Computed values

Q: What does r2SCAN give for the C2CoY (011) surface [Amm2] (outermost layer Y, subsurface C)?
A: The electron work function is 2.16 eV.